First-principles data

Crystal; Symmetry; System; Theory; Remark; Result
diamond cubic Si; Fd-3m; B on Si's site next to interstitial Si, net spin 0 μB at charge +1 and 1 μB at charge 0; DFT (r2SCAN); "one charge is never the lowest (negative U); this method missed its lab check"; "transition level above valence band (+1/0) 0.70 eV; transition level below conduction band (+1/0) 0.08 eV"
YAl3N4; Cm; Sr on Y's site, an ordered alloy; hybrid DFT (HSE06); "the host's gap may be too narrow; not checked against measurements"; "transition level above valence band (0/-1) 1.06 eV; transition level below conduction band (0/-1) 2.67 eV"
t-ZrO2; -; Y substitutional on Zr (YZr); DD-RSH-CAM; this method missed its lab check; "transition level above valence band (+1/-1) 2.14 eV; transition level below conduction band (+1/-1) 4.50 eV"
Ga3AlP4; P-43m; Br on P's site, an ordered alloy; r²SCAN with HSE06 band edges; a charge may not be stable; "transition level above valence band (+2/+1) 1.78 eV; transition level below conduction band (+2/+1) 0.50 eV; transition level above valence band (+1/0) 2.01 eV; transition level below conduction band (+1/0) 0.28 eV"
monoclinic Ga2O3; -; complex of a vacancy on the O sublattice and a S substitutional on O (VO–SO), most stable geometry for each charge state; hybrid DFT (HSE06); "the pair may not be bound; its two charges lie on unlike sites or axes; not checked against measurements"; "transition level above valence band (+4/+2) 1.12 eV; pressure coefficient of the transition level's height above the valence band (+4/+2) -1 meV/GPa; pressure coefficient of the transition level's depth below the conduction band (+4/+2) 47 meV/GPa"
tetragonal SrTiO3; I4/mcm; Rh on Ti's site, net spin 3 μB at charge +2 and 2 μB at charge +1; DD-r²SCAN; "depends on the cell's size; the host itself traps this carrier about as well; may include a distortion of the host itself"; "transition level above valence band (+2/+1) 0.74 eV; transition level below conduction band (+2/+1) 3.01 eV"
wurtzite AlN; P63mc; K substitutional on Al (KAl), M_tot = 1 μ_B at q = -1, M_tot = 0 μ_B at q = -2; DD-r²SCAN; -; "transition level above valence band (-1/-2) 2.75 eV; transition level below conduction band (-1/-2) 3.90 eV"
interstitial Ru in amorphous WO3; -; averaged over the lowest-energy site in each cell; PBEsol on r²SCAN geometries; "not checked against measurements; a learned potential made the glass"; transition level above valence band (+4/+3) 1.37 eV
MgZnO2; Pmc21; Nb substitutional on Mg (NbMg), chemically ordered alloy; DD-RSH-CAM; "less sure for a partly filled d or f shell; the host's gap may be too wide"; "transition level above valence band (+3/+2) 3.62 eV; transition level below conduction band (+3/+2) 2.11 eV; transition level above valence band (+2/+1) 4.33 eV; transition level below conduction band (+2/+1) 1.40 eV"
2H-MoSe2; -; Ba substitutional on Mo (BaMo); hybrid DFT (HSE06); "not converged with the cell's size; a charge may not be stable"; "transition level above valence band (+1/0) 0.03 eV; transition level below conduction band (+1/0) 1.39 eV"
GaAl3P4; P-43m; interstitial Ag atom (Ag_i), chemically ordered alloy; r²SCAN with HSE06 band edges; "a lower state may be missing; less sure for a partly filled d or f shell"; "transition level above valence band (+1/-1) 1.99 eV; transition level below conduction band (+1/-1) 0.31 eV"
MgZn3Se4; P-43m; Ge on Mg's site, an ordered alloy; DD-RSH-CAM; a charge may not be stable; "transition level above valence band (+2/+1) 1.78 eV; transition level below conduction band (+2/+1) 1.59 eV; transition level above valence band (+1/0) 1.96 eV; transition level below conduction band (+1/0) 1.41 eV"
theta-Al2O3; -; complex of a N substitutional on O and a Ga substitutional on Al (NO–GaAl), most stable geometry for each charge state; DD-r²SCAN; not checked against measurements; "transition level above valence band (+1/0) 2.13 eV; pressure coefficient of the transition level's height above the valence band (+1/0) -8 meV/GPa; pressure coefficient of the transition level's depth below the conduction band (+1/0) 53 meV/GPa"
MgZn7Se8; F-43m; interstitial P, an ordered alloy; hybrid DFT (HSE06); "a lower state may be missing; the guest may have taken a host atom's site; the host's gap may be too narrow; this method missed its lab check"; "transition level above valence band (+3/+1) 0.31 eV; transition level below conduction band (+3/+1) 2.19 eV"
Co_Mo–H_ad complex in free-standing monolayer 2H-MoS2; -; -; rev-vdW-DF2; such values missed their lab check; "transition level above valence band (+2/+1) -0.58 eV; transition level below conduction band (+2/+1) 2.31 eV; transition level relative to the vacuum level (+2/+1) -6.74 eV; transition level above valence band (+1/0) 0.37 eV; transition level below conduction band (+1/0) 1.36 eV; transition level relative to the vacuum level (+1/0) -5.79 eV"
GaAlSb2; P-4m2; Bi on Al's site, an ordered alloy; r²SCAN+rVV10 with HSE06 band edges; spin-orbit coupling matters here, and is left out; "transition level above valence band (+1/0) 0.62 eV; transition level below conduction band (+1/0) 0.47 eV"
hexagonal BN; -; C substitutional on B (CB), M_tot = 1 μ_B at q = 0, M_tot = 0 μ_B at q = -1; DFT (r2SCAN); this method missed its lab check; "transition level above valence band (0/-1) 4.78 eV; transition level below conduction band (0/-1) 0.01 eV"
hexagonal La2O3; P-3m1; Fe substitutional on La (FeLa), M_tot = 5 μ_B at q = +4, M_tot = 4 μ_B at q = +3; hybrid DFT (HSE06); "the same atoms are lower as another defect; may be a broken-symmetry spin state; the host itself traps this carrier about as well"; "transition level above valence band (+4/+3) 0.23 eV; transition level below conduction band (+4/+3) 5.01 eV"
MgZnSe2; P-4m2; P substitutional on Se (PSe), chemically ordered alloy; hybrid DFT (HSE06); "the host's gap may be too narrow; not checked against measurements"; "transition level above valence band (0/-1) 1.01 eV; transition level below conduction band (0/-1) 1.93 eV"
GaAl7N8; Cm; interstitial Pt atom (Pt_i), chemically ordered alloy; hybrid DFT (HSE06); "a lower state may be missing; spin-orbit coupling matters here, and is left out; less sure for a partly filled d or f shell; a charge may not be stable; the host's gap may be too narrow; this method missed its lab check"; "transition level above valence band (+3/+2) 0.98 eV; transition level below conduction band (+3/+2) 4.25 eV; transition level above valence band (+2/+1) 1.03 eV; transition level below conduction band (+2/+1) 4.20 eV; transition level above valence band (-1/-2) 4.64 eV; transition level below conduction band (-1/-2) 0.59 eV"
one Sc interstitial in carbon-doped oxide (SiCOH) with a methyl-to-Si ratio of 1/3; -; averaged over the lowest-energy site in each cell; r²SCAN+rVV10 on r²SCAN geometries; "not checked against measurements; the glass is a bond-switching model"; "transition level above valence band (+2/+1) 2.04 eV; transition level above valence band (+1/0) 4.60 eV"
Zn2SnO4; P4122; interstitial Ar atom (Ar_i); r²SCAN with HSE06 band edges; "the carriers may be the host's own; a lower state may be missing; the guest may have taken a host atom's site; the host's gap may be too narrow; the carriers probably lie mostly on the host's atoms"; "transition level above valence band (+2/0) 1.58 eV; transition level below conduction band (+2/0) 1.69 eV"
Zn4SeS3; P-43m; Cl on S's site, an ordered alloy; G0W0 from r²SCAN + r²SCAN relaxation energies; "the host's gap may be too narrow; not converged with the cell's size; not checked against measurements"; transition level above valence band (+1/-1) 3.19 eV
orthorhombic Sb2Se3; -; Au substitutional on Sb (AuSb), 4c Wyckoff site, 6 Se neighbors, mean distance 2.95 Å; G0W0 from r²SCAN + r²SCAN+rVV10 relaxation energies; "spin-orbit coupling matters here, and is left out; less sure for a partly filled d or f shell; a charge may not be stable; not converged with the cell's size; not checked against measurements"; "transition level above valence band (0/-1) 0.61 eV; transition level above valence band (-1/-2) 0.65 eV"
Bi3SbTe6; R-3m; interstitial Ta atom (Ta_i), chemically ordered alloy; hybrid DFT (HSE06); "a charge may not be stable; a lower state may be missing; spin-orbit coupling matters here, and is left out; less sure for a partly filled d or f shell; this method missed its lab check"; "transition level above valence band (+3/+2) 0.43 eV; transition level below conduction band (+3/+2) 0.29 eV; transition level above valence band (+2/+1) 0.45 eV; transition level below conduction band (+2/+1) 0.27 eV"
rutile GeO2; P42/mnm; Cd on Ge's site, in its lowest form at each charge; hybrid DFT (HSE06); not checked against measurements; "transition level above valence band (0/-1) 0.72 eV; pressure coefficient of the transition level's height above the valence band (0/-1) 23 meV/GPa; pressure coefficient of the transition level's depth below the conduction band (0/-1) 30 meV/GPa"
an extra Rh atom in hydrogenated amorphous carbon (a-C:H) with 36% H; -; mean over cells' lowest sites; DD-PBE0 on r²SCAN geometries; "not checked against measurements; the glass is a bond-switching model"; "transition level above valence band (+1/0) 0.71 eV; transition level above valence band (0/-1) 2.86 eV"
interstitial Co in amorphous TiSi2O6; -; averaged over the lowest-energy site in each cell; DD-PBE0 on r²SCAN geometries; "not checked against measurements; a learned potential made the glass; charge or spin leaves the guest in some cells; this method may prefer other sites"; transition level above valence band (+2/+1) 4.59 eV
InGaZnO4; P2/m; complex of Zn on the Ga site and a N substitutional on O (ZnGa–NO), cation-ordered model, O sublattice site surrounded by 2 Ga + 2 Zn at 1.99 Å on average, spin moment 2 μB at charge +2 and 1 μB at charge +1, higher-energy local minimum at charge +2; DD-r²SCAN; one charge is never the lowest (negative U); "transition level above valence band (+2/+1) 1.74 eV; transition level below conduction band (+2/+1) 2.34 eV"
beta-Si3N4; P63/m; complex of a vacancy on the N sublattice and a Hf substitutional on Si (VN–HfSi), N site surrounded by 3 Si atoms averaging 1.73 Å away, m_tot(q = -1) = 0 μB, m_tot(q = -2) = 1 μB, q = -2 not in its ground-state configuration; DD-r²SCAN; -; "transition level above valence band (-1/-2) 5.58 eV; transition level below conduction band (-1/-2) 1.37 eV"
Dy2O3; Ia-3; interstitial Ag atom (Ag_i); hybrid DFT (HSE06); "a lower state may be missing; the guest may have taken a host atom's site; the carriers may be the host's own; less sure for a partly filled d or f shell; the host's gap may be too narrow; this method missed its lab check"; "transition level above valence band (+1/-1) 4.38 eV; transition level below conduction band (+1/-1) 1.08 eV"
hafnon (HfSiO4); -; complex of Si on the Hf site and an Al substitutional on Si (SiHf–AlSi), most stable geometry for each charge state; DD-r²SCAN; "the pair may not be bound; not checked against measurements"; "transition level above valence band (-2/-3) 7.07 eV; pressure coefficient of the transition level's height above the valence band (-2/-3) 52 meV/GPa; pressure coefficient of the transition level's depth below the conduction band (-2/-3) -27 meV/GPa"